First-principles data

compound, space group, case, functional, remark, "kL (T = 300 K, boundary scattering length 20 nm) [W/(m K)]", "kL (T = 300 K, boundary scattering length 100 nm) [W/(m K)]", "kL (T = 300 K, boundary scattering length 1000 nm) [W/(m K)]"
ZnInGaO4, R3m, "Ca on Zn's site, ordered model, neutral, 1e20 defects/cm³, averaged over directions", PBEsol (partly with r2SCAN force constants) + T-matrix and Boltzmann transport, "the same calculation in r2SCAN missed its lab check; the real, disordered material conducts heat much less well", 5.13, 8.93, 15.0